Simulation summary

Mo₃TiGe₈ (space group #6) | DFT-r2SCAN | volume: 15.9 Å³ per atom
CaSrPBr (space group R3m) | rev-vdW-DF2 | calculated band gap: 1.47 eV
PtSrO₃ (space group #182) | r2SCAN+D3(BJ) | lowest optical phonon at the zone centre (negative if imaginary): 51.02 cm⁻¹ | mean electronic relative permittivity: 4.327 | long-wavelength refractive index (mean over directions): 2.080 | birefringence (extraordinary less ordinary index): 0.581
Ni₃Pt₄ (space group #146), collinear AFM, moments changing sign from one (0001) plane to the next | TM (remark: doubtful: it includes the strain energy of another functional's geometry) | energy relative to the ferromagnetic start: 54.27 meV per Ni atom
Ga₂MnV₃C₂ (space group #164), P3̄m1 ordering, 0% unlike pairs | DFT-PBEsol | calculated band gap: 0.00 eV
InRbP (space group #12) | MN12-SX | calculated smallest direct gap: 0.960 eV
ErZrCo2 (space group P4/mmm) | MACE-MPA-0 (machine-learned potential) | lowest optical phonon at the zone centre (negative if imaginary): 66.93 cm⁻¹
SiSn (space group #82), biaxially strained by -0.8% in the (001) plane | DFT-HSE06 | calculated smallest direct gap: 1.520 eV | energy relative to the unstrained cell: 1.245 meV/atom | mean in-plane stress, positive in tension: -0.958 GPa